DFT results

- Re at the Σ5 (310)[001] symmetric tilt grain boundary in bcc Mo, substituting for Mo 1.2 Å from the boundary plane, one solute atom per 0.78 nm²: r2SCAN (remark: this method missed its lab check) segregation energy relative to a substitutional site in bulk Mo (negative = favorable segregation) -0.16 eV